Computed values

Within r²SCAN, TiMoN2 (space group Imm2) is found to have a d_max from Ti to its first coordination shell of 2.172 Å.